| formula | symmetry | method | result |
|---|---|---|---|
| iridium aluminum germanide (IrAl₄Ge) | No. 141 | PBEsol with spin–orbit coupling | (1/ρ)(dρ/dT) at 300 K 0.38 % per K; resistivity ρ at T = 77 K 2.4 μΩ-cm; ρ_wire (8 nm, 300 K, best of three axes) 45 μΩ-cm; current-weighted average electron MFP ⟨ℓ⟩ at 300 K 11 nm; τ_Drude (300 K) 13 fs; κel at 300 K from the Wiedemann–Franz relation 41 W/m·K |
| W-Ru compound WRu₃ | No. 194 | r2SCAN | (1/ρ)(dρ/dT) at 300 K 0.36 % per K; resistivity ρ at T = 77 K 4.2 μΩ-cm; ρ_wire (8 nm, 300 K, best of three axes) 25 μΩ-cm; current-weighted average electron MFP ⟨ℓ⟩ at 300 K 3.5 nm; τ_Drude (300 K) 5.4 fs; κel at 300 K from the Wiedemann–Franz relation 26 W/m·K |
| lanthanum gold antimonide (LaAuSb₂) | No. 129 | PBEsol with spin–orbit coupling | (1/ρ)(dρ/dT) at 300 K 0.34 % per K; resistivity ρ at T = 77 K 8.3 μΩ-cm; ρ_wire (8 nm, 300 K, best of three axes) 56 μΩ-cm; current-weighted average electron MFP ⟨ℓ⟩ at 300 K 6.3 nm; τ_Drude (300 K) 7.5 fs; κel at 300 K from the Wiedemann–Franz relation 18 W/m·K |
| Y3Mg3IrCuAl | P-6 | PBEsol with spin–orbit coupling | (1/ρ)(dρ/dT) at 300 K 0.35 % per K; resistivity ρ at T = 77 K 12 μΩ-cm; ρ_wire (8 nm, 300 K, best of three axes) 48 μΩ-cm; current-weighted average electron MFP ⟨ℓ⟩ at 300 K 3.9 nm; τ_Drude (300 K) 7.8 fs; κel at 300 K from the Wiedemann–Franz relation 11 W/m·K |
| Ti-Pd compound Ti₂Pd₃ | No. 63 | r2SCAN | (1/ρ)(dρ/dT) at 300 K 0.35 % per K; resistivity ρ at T = 77 K 9.0 μΩ-cm; ρ_wire (8 nm, 300 K, best of three axes) 64 μΩ-cm; current-weighted average electron MFP ⟨ℓ⟩ at 300 K 4.3 nm; τ_Drude (300 K) 11 fs; κel at 300 K from the Wiedemann–Franz relation 15 W/m·K |
| Tb-Pt-In compound TbPtIn | No. 189 | r2SCAN | (1/ρ)(dρ/dT) at 300 K 0.34 % per K; resistivity ρ at T = 77 K 10 μΩ-cm; ρ_wire (8 nm, 300 K, best of three axes) 35 μΩ-cm; current-weighted average electron MFP ⟨ℓ⟩ at 300 K 4.4 nm; τ_Drude (300 K) 6.8 fs; κel at 300 K from the Wiedemann–Franz relation 15 W/m·K |
| hafnium zirconium carbide (HfZrC₂) | No. 123 | r2SCAN | (1/ρ)(dρ/dT) at 300 K 0.51 % per K; resistivity ρ at T = 77 K 1.0 μΩ-cm; ρ_wire (8 nm, 300 K, best of three axes) 40 μΩ-cm; current-weighted average electron MFP ⟨ℓ⟩ at 300 K 22 nm; τ_Drude (300 K) 27 fs; κel at 300 K from the Wiedemann–Franz relation 44 W/m·K |
| strontium nickel germanide (SrNiGe₂) | No. 63 | r2SCAN | (1/ρ)(dρ/dT) at 300 K 0.35 % per K; resistivity ρ at T = 77 K 4.8 μΩ-cm; ρ_wire (8 nm, 300 K, best of three axes) 30 μΩ-cm; current-weighted average electron MFP ⟨ℓ⟩ at 300 K 5.4 nm; τ_Drude (300 K) 8.7 fs; κel at 300 K from the Wiedemann–Franz relation 27 W/m·K |
| dysprosium ruthenium boride (DyRu₄B₄) | No. 142 | PBEsol | (1/ρ)(dρ/dT) at 300 K 0.41 % per K; resistivity ρ at T = 77 K 18 μΩ-cm; ρ_wire (8 nm, 300 K, best of three axes) 140 μΩ-cm; current-weighted average electron MFP ⟨ℓ⟩ at 300 K 1.3 nm; τ_Drude (300 K) 6.4 fs; κel at 300 K from the Wiedemann–Franz relation 5.0 W/m·K |
| Y-Ni-In compound YNi₄In | No. 216 | r2SCAN | (1/ρ)(dρ/dT) at 300 K 0.36 % per K; resistivity ρ at T = 77 K 3.8 μΩ-cm; ρ_wire (8 nm, 300 K, best of three axes) 40 μΩ-cm; current-weighted average electron MFP ⟨ℓ⟩ at 300 K 5.8 nm; τ_Drude (300 K) 19 fs; κel at 300 K from the Wiedemann–Franz relation 29 W/m·K |
| lanthanum magnesium carbide (La₆Mg₂₃C) | No. 225 | r2SCAN | (1/ρ)(dρ/dT) at 300 K 0.36 % per K; resistivity ρ at T = 77 K 28 μΩ-cm; ρ_wire (8 nm, 300 K, best of three axes) 220 μΩ-cm; current-weighted average electron MFP ⟨ℓ⟩ at 300 K 3.3 nm; τ_Drude (300 K) 9.3 fs; κel at 300 K from the Wiedemann–Franz relation 4.4 W/m·K |
| Er-Ni-Al compound Er₃Ni₆Al₂ | No. 229 | r2SCAN | (1/ρ)(dρ/dT) at 300 K 0.37 % per K; resistivity ρ at T = 77 K 8.1 μΩ-cm; ρ_wire (8 nm, 300 K, best of three axes) 94 μΩ-cm; current-weighted average electron MFP ⟨ℓ⟩ at 300 K 6.1 nm; τ_Drude (300 K) 16 fs; κel at 300 K from the Wiedemann–Franz relation 13 W/m·K |
| strontium palladium silicide (SrPd₂Si₂) | No. 139 | r2SCAN | (1/ρ)(dρ/dT) at 300 K 0.36 % per K; resistivity ρ at T = 77 K 3.9 μΩ-cm; ρ_wire (8 nm, 300 K, best of three axes) 29 μΩ-cm; current-weighted average electron MFP ⟨ℓ⟩ at 300 K 5.4 nm; τ_Drude (300 K) 7.2 fs; κel at 300 K from the Wiedemann–Franz relation 31 W/m·K |
| La6As2P3Se | C2/m | r2SCAN | (1/ρ)(dρ/dT) at 300 K 0.37 % per K; resistivity ρ at T = 77 K 4.0 μΩ-cm; ρ_wire (8 nm, 300 K, best of three axes) 69 μΩ-cm; current-weighted average electron MFP ⟨ℓ⟩ at 300 K 14 nm; τ_Drude (300 K) 22 fs; κel at 300 K from the Wiedemann–Franz relation 26 W/m·K |
| bismuth indium telluride (Bi₂InTe₄) | No. 166 | PBEsol with spin–orbit coupling | (1/ρ)(dρ/dT) at 300 K 0.34 % per K; resistivity ρ at T = 77 K 25 μΩ-cm; ρ_wire (8 nm, 300 K, best of three axes) 110 μΩ-cm; current-weighted average electron MFP ⟨ℓ⟩ at 300 K 1.9 nm; τ_Drude (300 K) 3.4 fs; κel at 300 K from the Wiedemann–Franz relation 6.7 W/m·K |
| ThNi2H2 | P6/mmm | r2SCAN | (1/ρ)(dρ/dT) at 300 K 0.42 % per K; resistivity ρ at T = 77 K 3.0 μΩ-cm; ρ_wire (8 nm, 300 K, best of three axes) 18 μΩ-cm; current-weighted average electron MFP ⟨ℓ⟩ at 300 K 6.2 nm; τ_Drude (300 K) 9.8 fs; κel at 300 K from the Wiedemann–Franz relation 41 W/m·K |
| palladium thallium sulfide (Pd₃Tl₂S₂) | No. 166 | PBEsol with spin–orbit coupling | (1/ρ)(dρ/dT) at 300 K 0.35 % per K; resistivity ρ at T = 77 K 12 μΩ-cm; ρ_wire (8 nm, 300 K, best of three axes) 99 μΩ-cm; current-weighted average electron MFP ⟨ℓ⟩ at 300 K 5.3 nm; τ_Drude (300 K) 11 fs; κel at 300 K from the Wiedemann–Franz relation 12 W/m·K |
| fluorite-type PtGa2 | Fm-3m | PBEsol with spin–orbit coupling | (1/ρ)(dρ/dT) at 300 K 0.35 % per K; resistivity ρ at T = 77 K 2.5 μΩ-cm; ρ_wire (8 nm, 300 K, best of three axes) 22 μΩ-cm; current-weighted average electron MFP ⟨ℓ⟩ at 300 K 7.3 nm; τ_Drude (300 K) 6.6 fs; κel at 300 K from the Wiedemann–Franz relation 61 W/m·K |
| Y6Mg23Ga | Fm-3m | r2SCAN | (1/ρ)(dρ/dT) at 300 K 0.36 % per K; resistivity ρ at T = 77 K 8.3 μΩ-cm; current-weighted average electron MFP ⟨ℓ⟩ at 300 K 7.1 nm; τ_Drude (300 K) 16 fs; κel at 300 K from the Wiedemann–Franz relation 15 W/m·K; plasma energy ħω_p 2.5 eV |
| Sr-Ag-In compound Sr₂AgIn₃ | No. 8 | r2SCAN | (1/ρ)(dρ/dT) at 300 K 0.34 % per K; resistivity ρ at T = 77 K 9.5 μΩ-cm; ρ_wire (8 nm, 300 K, best of three axes) 50 μΩ-cm; current-weighted average electron MFP ⟨ℓ⟩ at 300 K 6.5 nm; τ_Drude (300 K) 9.4 fs; κel at 300 K from the Wiedemann–Franz relation 17 W/m·K |
| Au-Ga compound AuGa₂ | No. 225 | PBEsol with spin–orbit coupling | (1/ρ)(dρ/dT) at 300 K 0.35 % per K; resistivity ρ at T = 77 K 2.1 μΩ-cm; ρ_wire (8 nm, 300 K, best of three axes) 21 μΩ-cm; current-weighted average electron MFP ⟨ℓ⟩ at 300 K 11 nm; τ_Drude (300 K) 8.9 fs; κel at 300 K from the Wiedemann–Franz relation 69 W/m·K |
| iridium ditelluride (IrTe₂) | No. 12 | PBEsol with spin–orbit coupling | (1/ρ)(dρ/dT) at 300 K 0.35 % per K; resistivity ρ at T = 77 K 5.3 μΩ-cm; ρ_wire (8 nm, 300 K, best of three axes) 60 μΩ-cm; current-weighted average electron MFP ⟨ℓ⟩ at 300 K 19 nm; τ_Drude (300 K) 38 fs; κel at 300 K from the Wiedemann–Franz relation 24 W/m·K |
| Li8Pb3 | R-3m | r2SCAN | (1/ρ)(dρ/dT) at 300 K 0.37 % per K; resistivity ρ at T = 77 K 3.8 μΩ-cm; ρ_wire (8 nm, 300 K, best of three axes) 39 μΩ-cm; current-weighted average electron MFP ⟨ℓ⟩ at 300 K 12 nm; τ_Drude (300 K) 14 fs; κel at 300 K from the Wiedemann–Franz relation 33 W/m·K |
| barium platinum silicide (BaPtSi) | No. 198 | r2SCAN | (1/ρ)(dρ/dT) at 300 K 0.37 % per K; resistivity ρ at T = 77 K 4.7 μΩ-cm; ρ_wire (8 nm, 300 K, best of three axes) 74 μΩ-cm; current-weighted average electron MFP ⟨ℓ⟩ at 300 K 14 nm; τ_Drude (300 K) 26 fs; κel at 300 K from the Wiedemann–Franz relation 24 W/m·K |
| zirconium vanadium phosphide (ZrVP) | No. 62 | r2SCAN | (1/ρ)(dρ/dT) at 300 K 0.40 % per K; resistivity ρ at T = 77 K 3.8 μΩ-cm; ρ_wire (8 nm, 300 K, best of three axes) 65 μΩ-cm; current-weighted average electron MFP ⟨ℓ⟩ at 300 K 5.9 nm; τ_Drude (300 K) 15 fs; κel at 300 K from the Wiedemann–Franz relation 17 W/m·K |
| C16 Zr₂Ni | - | r2SCAN | (1/ρ)(dρ/dT) at 300 K 0.35 % per K; resistivity ρ at T = 77 K 16 μΩ-cm; ρ_wire (8 nm, 300 K, best of three axes) 92 μΩ-cm; current-weighted average electron MFP ⟨ℓ⟩ at 300 K 2.1 nm; τ_Drude (300 K) 5.9 fs; κel at 300 K from the Wiedemann–Franz relation 8.3 W/m·K |
| niobium selenide (Nb₂Se) | No. 12 | r2SCAN | (1/ρ)(dρ/dT) at 300 K 0.36 % per K; resistivity ρ at T = 77 K 16 μΩ-cm; ρ_wire (8 nm, 300 K, best of three axes) 110 μΩ-cm; current-weighted average electron MFP ⟨ℓ⟩ at 300 K 2.7 nm; τ_Drude (300 K) 7.4 fs; κel at 300 K from the Wiedemann–Franz relation 6.7 W/m·K |
| platinum germanide (Pt₂Ge) | No. 139 | PBEsol with spin–orbit coupling | (1/ρ)(dρ/dT) at 300 K 0.35 % per K; resistivity ρ at T = 77 K 1.5 μΩ-cm; ρ_wire (8 nm, 300 K, best of three axes) 15 μΩ-cm; current-weighted average electron MFP ⟨ℓ⟩ at 300 K 21 nm; τ_Drude (300 K) 16 fs; κel at 300 K from the Wiedemann–Franz relation 100 W/m·K |
| Sc3SiS2 | Immm | r2SCAN | (1/ρ)(dρ/dT) at 300 K 0.40 % per K; resistivity ρ at T = 77 K 1.6 μΩ-cm; ρ_wire (8 nm, 300 K, best of three axes) 28 μΩ-cm; current-weighted average electron MFP ⟨ℓ⟩ at 300 K 11 nm; τ_Drude (300 K) 16 fs; κel at 300 K from the Wiedemann–Franz relation 42 W/m·K |
| SrPdSn3 | I4mm | r2SCAN | (1/ρ)(dρ/dT) at 300 K 0.34 % per K; resistivity ρ at T = 77 K 5.0 μΩ-cm; ρ_wire (8 nm, 300 K, best of three axes) 40 μΩ-cm; current-weighted average electron MFP ⟨ℓ⟩ at 300 K 8.8 nm; τ_Drude (300 K) 9.5 fs; κel at 300 K from the Wiedemann–Franz relation 31 W/m·K |
| Cu2ZrIn | Fm-3m | r2SCAN | (1/ρ)(dρ/dT) at 300 K 0.35 % per K; resistivity ρ at T = 77 K 2.9 μΩ-cm; ρ_wire (8 nm, 300 K, best of three axes) 27 μΩ-cm; current-weighted average electron MFP ⟨ℓ⟩ at 300 K 8.7 nm; τ_Drude (300 K) 12 fs; κel at 300 K from the Wiedemann–Franz relation 48 W/m·K |
| Hf-Au compound HfAu | No. 129 | PBEsol with spin–orbit coupling | (1/ρ)(dρ/dT) at 300 K 0.35 % per K; resistivity ρ at T = 77 K 3.5 μΩ-cm; ρ_wire (8 nm, 300 K, best of three axes) 29 μΩ-cm; current-weighted average electron MFP ⟨ℓ⟩ at 300 K 8.3 nm; τ_Drude (300 K) 15 fs; κel at 300 K from the Wiedemann–Franz relation 41 W/m·K |